HSE06 hybrid DFT gives the Ge(Se) defect in cubic zinc monoselenide a Ge–Se nearest-neighbour bond length for charge +4 of 2.56 Å and a Ge dopant offset from the lattice site at q = +4 of 1.99 Å.
r2SCAN+rVV10 predicts that Ge on Zn's site in MgZnSe2 [P-4m2] (an ordered alloy) has a Ge–Se nearest-neighbour bond length for charge +2 of 2.38 Å and a Ge dopant offset from the lattice site at q = +2 of 0.01 Å.